First-principles data

According to GGA-PBE, Ge2SbGaTe5 [P3m1, #156] (biaxially strained by -1.6% in the (0001) plane) has a density of states within about 0.2 eV of the Fermi energy of 0.315 states/eV per atom.